compound  symmetry  system  theory  remark  integrated p spin density inside the atomic PAW sphere [electrons]
HfO2  Pca21  Sr on Hf's site next to a vacancy of O, charge +1, spin 1/2, on the O site with 3 Hf at a mean 2.10 Å, about C1 symmetry, nucleus: O with 3 Hf at 2.07 to 2.81 Å, 1 O at 2.19 Å and 1 Sr at 2.67 Å, with the most spin  hybrid DFT (HSE06)  this charge is never the stable one; the electron may be partly the host's own  0.435
β-gallium sesquioxide  C2/m, No. 12  Ca_Ga-Al_Ga, charge 0, spin 1/2, on the Ga site with 6 O at a mean 2.00 Å and the Ga site with 6 O at a mean 2.00 Å, about C1 symmetry, nucleus: O with 2 Ga at 1.87 to 1.88 Å and 1 Al at 1.90 Å, 2.6 Å from the atom with the most spin  hybrid DFT (HSE06)  -  0.066